{"compound": "HfZr3S6Se2", "space_group": "R-3m", "system": "on the lattice of TiZr3S6Se2", "method": "PBEsol", "G_Hill [GPa]": 28.64, "Hill-averaged Young's modulus [GPa]": 71.95, "C11 [GPa]": 83.53, "C12 [GPa]": 27.06, "C13 [GPa]": 30.08, "C33 [GPa]": 103.8}
{"compound": "NbRu2Ni3Al4", "space_group": "P4mm", "method": "SevenNet-0 (machine-learned potential)", "G_Hill [GPa]": 50.56, "Hill-averaged Young's modulus [GPa]": 139.6, "C11 [GPa]": 236.3, "C12 [GPa]": 176.8, "C13 [GPa]": 166.9, "C33 [GPa]": 254.7}
{"compound": "CsGe₂PdRb", "space_group": "No. 187", "method": "PET-OMat-S (machine-learned potential)", "G_Hill [GPa]": 5.92, "Hill-averaged Young's modulus [GPa]": 15.83, "ν (Hill average)": 0.337}
{"compound": "LiRbS₂Zn", "space_group": "No. 119", "method": "PET-MAD-S 1.6 (machine-learned potential)", "G_Hill [GPa]": 20.54, "Hill-averaged Young's modulus [GPa]": 50.64, "C11 [GPa]": 81.25, "C12 [GPa]": 4.84, "C13 [GPa]": 15.27, "C33 [GPa]": 53.26}
{"compound": "As₃Ga₅In₃P₅", "space_group": "No. 25", "method": "MACE-MPA-0 (machine-learned potential)", "G_Hill [GPa]": 33.13, "Hill-averaged Young's modulus [GPa]": 85.63, "ν (Hill average)": 0.292, "empirical Vickers hardness estimate [GPa]": 5.003, "longitudinal acoustic velocity (polycrystalline average) [km/s]": 4.934, "polycrystalline transverse sound velocity [km/s]": 2.673}
{"compound": "Cu₇Rh₂", "space_group": "No. 162", "method": "SevenNet-l3i5 (machine-learned potential)", "G_Hill [GPa]": 46.96, "Hill-averaged Young's modulus [GPa]": 128.0, "C11 [GPa]": 239.7, "C12 [GPa]": 119.5, "C13 [GPa]": 105.4, "C33 [GPa]": 256.1}
{"compound": "C₃CuS₆Ta₆", "space_group": "No. 12", "method": "MACE-MPA-0 (machine-learned potential)", "G_Hill [GPa]": 53.52, "Hill-averaged Young's modulus [GPa]": 135.0, "ν (Hill average)": 0.261, "longitudinal acoustic velocity (polycrystalline average) [km/s]": 4.220, "polycrystalline transverse sound velocity [km/s]": 2.400, "Debye temperature derived from elastic moduli [K]": 319.3}
{"compound": "N₂OTi₃", "space_group": "No. 12", "method": "MACE-MPA-0 (machine-learned potential)", "G_Hill [GPa]": 116.5, "Hill-averaged Young's modulus [GPa]": 296.4, "ν (Hill average)": 0.273, "longitudinal acoustic velocity (polycrystalline average) [km/s]": 8.380, "polycrystalline transverse sound velocity [km/s]": 4.686, "Debye temperature derived from elastic moduli [K]": 726.0}
{"compound": "AuLu₂Ni₈Zn", "space_group": "No. 115", "method": "PET-OMat-S (machine-learned potential)", "G_Hill [GPa]": 64.23, "Hill-averaged Young's modulus [GPa]": 168.3, "C11 [GPa]": 239.1, "C12 [GPa]": 91.83, "C13 [GPa]": 111.8, "C33 [GPa]": 220.1}
{"compound": "Mn₃YZn₉", "space_group": "No. 12", "method": "SevenNet-0 (machine-learned potential)", "remark": "not the ground state", "G_Hill [GPa]": 22.82, "Hill-averaged Young's modulus [GPa]": 61.20, "ν (Hill average)": 0.341, "longitudinal acoustic velocity (polycrystalline average) [km/s]": 3.683, "polycrystalline transverse sound velocity [km/s]": 1.809, "Debye temperature derived from elastic moduli [K]": 242.9}
{"compound": "Co₃MoSi₂", "space_group": "No. 123", "method": "SevenNet-l3i5 (machine-learned potential)", "G_Hill [GPa]": 86.32, "Hill-averaged Young's modulus [GPa]": 237.9, "C11 [GPa]": 379.2, "C12 [GPa]": 287.8, "C13 [GPa]": 303.5, "C33 [GPa]": 373.6}
{"compound": "BaO₃Si", "space_group": "No. 166", "method": "BLYP", "G_Hill [GPa]": 81.68, "Hill-averaged Young's modulus [GPa]": 201.0, "C11 [GPa]": 244.1, "C12 [GPa]": 85.22, "C13 [GPa]": 27.67}